DFT results

Compound & Case & Theory & Remark & Result \\
\hline
NH3 adsorbed on OH-terminated amorphous InGaZnO4 (6.9 OH nm⁻²) & coverage 0.86 per nm², intact & HSE06-D3//r2SCAN+rVV10 & not checked against measurements; one small patch, and a learned potential made the glass; the surface is metastable, as it has a lower form & adsorption energy, negative when adsorption is favourable -0.95 eV \\
decomposition CH2CHC* → CHCHC* + H* over Si-terminated PtSi(011), indexed with b < a < c & - & r2SCAN+rVV10//rev-vdW-DF2 & not checked against measurements & ΔE of reaction with adsorbates at infinite separation 0.53 eV \\